formula, symmetry, method, unscreened Drude ħω_p [eV], lowest bare plasma energy over all polarisations [eV], first (lowest) plasmon energy [eV], plasmonic figure of merit −ε′/ε″ at 633 nm, total solar absorptance of an opaque surface [%], T_lum (film thickness 10 nm) [%]
Y₆IrCu₅, Cmmm, r2SCAN meta-GGA, 4.23, 4.13, 10.51, 0.32, 41, 47